DFT results

r2SCAN meta-GGA run on Si-site S at the (111) twin boundary in NiSi (MnP structure type), A = 1.14 nm² per solute (remark: not checked against measurements) finished: ΔE_seg for the lowest-energy segregation site, bulk NiSi substitutional reference (negative = attractive) = -0.56 eV